wurtzite GaN (P63mc), Mg on Ga's site next to Mg on Ga's site, charge -1, spin 1/2, about Cs symmetry, nucleus: Ga with 4 N at 1.93 to 1.95 Å, 1.93 Å from the atom with the most spin, mean of 2 alike by PBEsol on HSE06 geometries → quadrupole coupling eQVzz/h of ⁶⁹Ga 5.83 MHz, net spin on the atom (in its Voronoi cell) -0.001 electrons
monoclinic gallia, Ca_Ga–Sn_Ga pair, charge +1, spin 1/2, on the Ga site with 6 O at a mean 2.00 Å and the Ga site with 6 O at a mean 2.00 Å, about C1 symmetry, nucleus: Ga with 4 O at 1.81 to 1.90 Å, 1.9 Å from the atom with the most spin by DD-PBE0 on HSE06 geometries → quadrupole coupling eQVzz/h of ⁶⁹Ga 36.9 MHz, net spin on the atom (in its Voronoi cell) -0.005 electrons